First-principles data

A neutral Ti-on-Al antisite defect (Ti_Al) (site 2 of 2) in tetragonal Al2 Co2 Ir2 Mn1 Ti1 [P4̄m2] (32-atom cell) was studied in PBEsol, where its mean density of states in a window of roughly ±0.4 eV centred on E_F equals 0.361 states/eV per atom, its spin polarisation in the vicinity of the Fermi level equals 36.56 %, its net spin magnetic moment per cell equals 20.98 μB and its largest single-site spin moment (m_max) equals 3.138 μB.
monoclinic S3 Se2 Te3 Zr4 [Cm] was studied in optB88-vdW (remark: doubtful: it includes the strain energy of another functional's geometry), where its excess enthalpy over a mechanical mixture of Pm Zr₂SeTe₃ and Pm Zr₂SeS₃ equals 14.26 meV atom⁻¹.
The (11-20) surface of Ta2RuNiSi2 [R3m] (6.1 Å film) was studied in HISS (remark: doubtful: it includes the strain energy of another functional's geometry), where its surface energy σ equals 2.8 J/m2.
Ru3Co2NiCu2 [C222] was studied in r2SCAN+rVV10, where its mean density of states in a window of roughly ±0.4 eV centred on E_F equals 1.005 states/eV per atom, its spin polarisation in the vicinity of the Fermi level equals -16.43 % and its largest single-site spin moment (m_max) equals 1.947 μB.
rhombohedral Co1 Ni1 Pt1 Si3 [R3m] was studied in LDA, where its mean density of states in a window of roughly ±0.4 eV centred on E_F equals 0.483 states/eV per atom.
Within r2SCAN+D3(BJ)-ATM, the (010) surface of Mg5VO6 [C2/m] (13.4 Å film) (remark: doubtful: it includes the strain energy of another functional's geometry) is found to have a surface energy σ of 2.6 J/m2.
Within HSEsol, the (101̄0) surface plane of hexagonal Au1 Sc1 Sn1 [P6₃mc] (7.8 Å film) is found to have a work function of 4.4 eV.
Within r2SCAN, Sn2GeTe2Se2 [C2/m] is found to have a longitudinal sound speed in the polycrystalline material of 3.374 km s⁻¹, a polycrystalline transverse sound velocity of 1.670 km s⁻¹ and a θ_D^el of 183.1 K.
Within PBEsol, tetragonal Co1 Pd1 Pt1 V1 [I4̄m2] (remark: doubtful; without LO-TO splitting) is found to have an ω_max(Γ) of 223 cm⁻¹.
Within r2SCAN+rVV10, the (112̄0) surface plane of trigonal Au1 Bi1 In1 Ni3 [P3m1] (6.6 Å film) is found to have a mean density of states in a window of roughly ±0.2 eV centred on E_F of 0.678 states/eV per atom.
The (100) surface plane of triclinic ordered TiTa₀.₅Nb₁.₅ [P1̄] (10.4 Å film) was studied in r2SCAN, where its average nearest-neighbor distance equals 2.686 Å, its geometric slab thickness excluding atomic radii equals 9.387 Å and its shortest nearest-neighbor distance equals 2.556 Å.
Measurements on CaH2 (Pnma) find a formation enthalpy of -181.5 kJ/mol (single crystal, 298 K). cotunnite-type CaH₂ [Pnma] was studied in SevenNet-l3i5+D3(BJ) (machine-learned potential), where its formation energy per atom equals -0.6 eV per atom.
Within SOGGA, the (0001) surface of Pt2AuTe3 [P-3m1] (15.3 Å film) is found to have a calculated VBM–CBM gap of 0.0 eV.
Mo3Ge2Si4 [I4/mmm] was studied in HSE06, where its mean density of states in a window of roughly ±0.2 eV centred on E_F equals 0.056 states/eV per atom.
A (110) thin film of Bi1 Te4 Tl5 (about 9 Å thick (on the ordered crystal's own axes)) was studied in PBEsol, where its ionization potential equals 4.5 eV.
A Mg-for-Ti substitution (Mg_Ti) in cubic SrTiO₃ [Pm3̄m] (1 in 7) was studied in r2SCAN, where its net spin magnetic moment per cell equals 1.993 μB and its largest single-site spin moment (m_max) equals 0.099 μB.
The neutral Mg vacancy (V_Mg) (site 1 of 3) in tetragonal Ir4 Mg3 Zr1 [P4/mmm] (32-atom cell, from the pure elements) was studied in r2SCAN+SOC (remark: doubtful: it includes the strain energy of another functional's geometry), where its formation enthalpy equals 4.0 eV.
Within LDA, the neutral Ge vacancy (V_Ge) (site 9 of 14) in monoclinic ordered Sn₀.₁₂₅Ge₀.₈₇₅ [Pm] (32-atom cell, Ge-rich) (remark: doubtful: it includes the strain energy of another functional's geometry) is found to have a formation enthalpy of 2.0 eV.
Within WC, orthorhombic C1 Hf3 P1 [Cmcm] is found to have a mean density of states in a window of roughly ±0.4 eV centred on E_F of 0.378 states/eV per atom.
Within r2SCAN+rVV10, a 2D slab of monoclinic Au2 F8 Mg1 [C2/m] (2 layers) is found to have a cleavage energy of 0.4 J/m2.
Within HSE06, a vanadium-for-Ta substitution in a sheet of S4 Se2 Ta1 W2 (1 in 5) (remark: doubtful: the cells may be in different spin or electronic states, so their differences needn't come from the stated change) is found to have a mean density of states in a window of roughly ±0.4 eV centred on E_F of 0.120 states/eV per atom.
The neutral Ga vacancy (V_Ga) (site 3 of 3) in monoclinic Al1 As3 Ga3 N1 [Pm] (32-atom cell, from the pure elements) was studied in r2SCAN, where its formation enthalpy equals 2.6 eV.
Within r2SCAN+rVV10, the (010) surface plane of double perovskite Ca₂CoTeO₆ (8.4 Å film) is found to have an electron affinity (EA) of 4.9 eV.
The (001) surface of NbPtAu [Cmcm] (6.9 Å film) was studied in PBEsol, where its work function equals 5.0 eV.